Simulation summary

| Formula | Symmetry | Functional | Result |
|---|---|---|---|
| Cs$_2$In$_2$O$_3$ | #30 | r²SCAN+rVV10 | pressure coefficient of the mean refractive index -3.59 10⁻³ per GPa; max. stress optical coefficient (SOC) 26.8 per TPa; highest AO figure of merit for longitudinal acoustic waves 29.33 10⁻¹⁵ s³/kg; highest value of the Brillouin figure n⁷p²/(ρv) 81.2 10⁻⁹ m² s/kg |
| H$_3$PtRa | #15 | r²SCAN+rVV10 | pressure coefficient of the mean refractive index 32.67 10⁻³ per GPa; highest AO figure of merit for longitudinal acoustic waves 110.27 10⁻¹⁵ s³/kg; highest value of the Brillouin figure n⁷p²/(ρv) 1385.5 10⁻⁹ m² s/kg |
| LiMgP$_7$ | #198 | r²SCAN+rVV10 | pressure coefficient of the mean refractive index 60.90 10⁻³ per GPa; max. stress optical coefficient (SOC) 38.78 per TPa; highest AO figure of merit for longitudinal acoustic waves 118.12 10⁻¹⁵ s³/kg; highest value of the Brillouin figure n⁷p²/(ρv) 4401 10⁻⁹ m² s/kg |
| CsRb3(SeH)2I2 | R-3m | r²SCAN+rVV10 | pressure coefficient of the mean refractive index 49.91 10⁻³ per GPa; max. stress optical coefficient (SOC) 31.83 per TPa; highest AO figure of merit for longitudinal acoustic waves 68.20 10⁻¹⁵ s³/kg; highest value of the Brillouin figure n⁷p²/(ρv) 349.4 10⁻⁹ m² s/kg |